At the GGA-PBEsol level, the band of the O-H stretch of weakly hydrogen-bonded OH bonded to Si (the higher in wavenumber of 2 such; 3 modes per cell) at the reacting site before the step O-H* + Hf(OiPr)4 → O-Hf(OiPr)3* + iPrOH on α-cristobalite SiO2(101) with 4.9 single silanols per nm² (1.6 nm² cell) (remark: such values missed their lab check in r2SCAN+rVV10) shows a harmonic wavenumber (intensity-weighted mean) of 3588 cm-1.